Calculated properties

With PBEsol, we obtain for InBPSb [R3m] a density of states N(E) averaged over approximately EF ± 0.2 eV of 0.247 states/eV per atom.

With vdW-DF-cx, we obtain for rhombohedral Ag5Sn [R32] ((10-10) plane strained biaxially by +1.2%) a density of states N(E) averaged over approximately EF ± 0.2 eV of 0.267 states/eV per atom, an E_strain of 2.048 meV per atom and a half-trace of the in-plane stress tensor (compression negative) of 1.561 GPa.

Calculations on orthorhombic Ga4HfPt2Zr [Amm2] with HSE06 yield a density of states N(E) averaged over approximately EF ± 0.2 eV of 0.272 states/eV per atom.

Calculations on Sc2AlHg [Fm-3m] (on the lattice of Sc2AlIn) with MS2 yield a density of states N(E) averaged over approximately EF ± 0.2 eV of 0.749 states/eV per atom and a ⟨vF⟩ of 3.236 10⁵ m/s.

Calculations on TaWSiC3 [P3m1] with HSE06 yield a density of states N(E) averaged over approximately EF ± 0.2 eV of 0.250 states/eV per atom, a VRH shear modulus G of 100.2 GPa, an aggregate Young's modulus Y (VRH) of 263.9 GPa, a stiffness matrix element C11 of 411.4 GPa, a stiffness matrix element C12 of 134.9 GPa and a stiffness matrix element C13 of 154.1 GPa.

With r2SCAN, we obtain for tetragonal SnTi3 [I4/mmm] a density of states N(E) averaged over approximately EF ± 0.2 eV of 1.039 states/eV per atom, a ⟨vF⟩ of 2.556 10⁵ m/s, an intraband plasma frequency ωp (isotropic average) of 3.361 eV, an ab-plane unscreened plasma frequency of 3.556 eV, a directionally averaged resistivity–mean free path product of 13.16 10⁻¹⁶ Ω m² and an ab-plane ρ × λ of 13.02 10⁻¹⁶ Ω m².

Calculations on orthorhombic CaCoLaRh [Amm2] with optB88-vdW yield a density of states N(E) averaged over approximately EF ± 0.2 eV of 0.842 states/eV per atom, a ⟨vF⟩ of 1.993 10⁵ m/s, a near-EF spin polarization of -34.34 % and a maximum local spin moment of 0.600 μB.

With MS-PBEl, we obtain for tetragonal Ag2Si2Sr [I4/mmm] (with the lattice vectors of SrAg2Zn2) a density of states N(E) averaged over approximately EF ± 0.2 eV of 0.337 states/eV per atom.

With r2SCAN+SOC, we obtain for rhombohedral CGe4 [R3m] a density of states N(E) averaged over approximately EF ± 0.2 eV of 0.090 states/eV per atom.

With SCAN, we obtain for cubic FeGa [Pm-3m] (with the lattice vectors of FeAl) a density of states N(E) averaged over approximately EF ± 0.2 eV of 0.947 states/eV per atom, a ⟨vF⟩ of 3.780 10⁵ m/s, a near-EF spin polarization of -63.73 % and a maximum local spin moment of 2.092 μB.

Calculations on Al5N2PAs2 [R3m] with PBEsol yield a density of states N(E) averaged over approximately EF ± 0.2 eV of 0.085 states/eV per atom.

With LDA, we obtain for trigonal NbS3SeSn [P3m1] a density of states N(E) averaged over approximately EF ± 0.2 eV of 0.414 states/eV per atom.

With r2SCAN, we obtain for cubic Mo3V [Fm-3m] a density of states N(E) averaged over approximately EF ± 0.2 eV of 0.508 states/eV per atom, a ⟨vF⟩ of 6.672 10⁵ m/s, a VRH shear modulus G of 107.7 GPa, an aggregate Young's modulus Y (VRH) of 283.5 GPa, a stiffness matrix element C11 of 460.8 GPa and a stiffness matrix element C12 of 155.5 GPa.

Calculations on monoclinic Al3As2InN2 [Cm] with HSE06 yield a density of states N(E) averaged over approximately EF ± 0.2 eV of 0.040 states/eV per atom.

With PBEsol, we obtain for YNiAl2 [Cmcm] (remark: doubtful: the average over energy may be far from the value at the Fermi level itself, and can even change the other way) a density of states N(E) averaged over approximately EF ± 0.2 eV of 0.466 states/eV per atom.

Calculations on Mg3ZnCd [Imm2] with rMS-RPBEl yield a density of states N(E) averaged over approximately EF ± 0.2 eV of 0.314 states/eV per atom.

Calculations on SrCaPt3Zn [R3m] (at 5 GPa) with PBEsol yield a density of states N(E) averaged over approximately EF ± 0.2 eV of 0.272 states/eV per atom.

With r2SCAN, we obtain for tetragonal CuHfRuSi2 [I-4m2] a density of states N(E) averaged over approximately EF ± 0.2 eV of 0.627 states/eV per atom.

With SCAN, we obtain for YAuC2 [Amm2] (on the lattice of YRhC2) a density of states N(E) averaged over approximately EF ± 0.2 eV of 0.219 states/eV per atom and a ⟨vF⟩ of 5.543 10⁵ m/s.

Calculations on hexagonal Hf6NiSb2 [P-62m] with HSE12s yield a density of states N(E) averaged over approximately EF ± 0.2 eV of 0.443 states/eV per atom.

With PBEsol, we obtain for tetragonal AsCaSc [P4/nmm] a density of states N(E) averaged over approximately EF ± 0.2 eV of 1.007 states/eV per atom, a VRH shear modulus G of 40.89 GPa, an aggregate Young's modulus Y (VRH) of 99.43 GPa, a stiffness matrix element C11 of 108.5 GPa, a stiffness matrix element C12 of 32.44 GPa and a stiffness matrix element C13 of 33.32 GPa.

With HSE06, we obtain for NbRuNiAl [I-4m2] (at 2 GPa) a density of states N(E) averaged over approximately EF ± 0.2 eV of 0.108 states/eV per atom.

With r2SCAN, we obtain for ZrNb3C4 [Pm-3m] a density of states N(E) averaged over approximately EF ± 0.2 eV of 0.325 states/eV per atom.

With r2SCAN, we obtain for rhombohedral CMgTi2 [R-3m] a density of states N(E) averaged over approximately EF ± 0.2 eV of 0.522 states/eV per atom, a ⟨vF⟩ of 2.907 10⁵ m/s, an intraband plasma frequency ωp (isotropic average) of 3.051 eV, an ωp ∥ c of 2.572 eV, a directionally averaged resistivity–mean free path product of 17.68 10⁻¹⁶ Ω m² and an ab-plane ρ × λ of 15.35 10⁻¹⁶ Ω m².

Calculations on hexagonal Mo4N2PSn [P-6m2] with r2SCAN yield a density of states N(E) averaged over approximately EF ± 0.2 eV of 0.390 states/eV per atom.

With optPBE-vdW, we obtain for tetragonal LaMg3 [I4/mmm] a density of states N(E) averaged over approximately EF ± 0.2 eV of 0.738 states/eV per atom.

With PBEsol, we obtain for FeB-type HfSi [Pnma] a density of states N(E) averaged over approximately EF ± 0.2 eV of 0.221 states/eV per atom and a ΔE relative to Cmcm of -2.15 meV per atom.

Calculations on α-Bi ((11-20) plane strained biaxially by -1.6%) with r2SCAN yield a density of states N(E) averaged over approximately EF ± 0.2 eV of 0.073 states/eV per atom, an E_strain of 3.044 meV per atom and a half-trace of the in-plane stress tensor (compression negative) of -0.910 GPa.

With PBEsol, we obtain for hexagonal La2Ni3Sn [P-6m2] (with the lattice vectors of La2Ni3Ge) a density of states N(E) averaged over approximately EF ± 0.2 eV of 0.742 states/eV per atom, an intraband plasma frequency ωp (isotropic average) of 3.335 eV, an ab-plane unscreened plasma frequency of 3.605 eV, an ωp ∥ c of 2.716 eV, a directionally averaged resistivity–mean free path product of 16.81 10⁻¹⁶ Ω m² and an ab-plane ρ × λ of 14.10 10⁻¹⁶ Ω m².

Calculations on SrMgAgSn2 [I-4m2] (+1.5% uniaxial strain along [001]) with PBEsol yield a density of states N(E) averaged over approximately EF ± 0.2 eV of 0.224 states/eV per atom, an E_strain of 1.371 meV per atom and a uniaxial stress (tension positive) of 1.124 GPa.

Calculations on monoclinic MgSn2Te4Zn [C2/m] with PBEsol yield a density of states N(E) averaged over approximately EF ± 0.2 eV of 0.232 states/eV per atom.

With HSE06, we obtain for LuY4 [I4/m] (on the lattice of LaY4) a density of states N(E) averaged over approximately EF ± 0.2 eV of 1.562 states/eV per atom.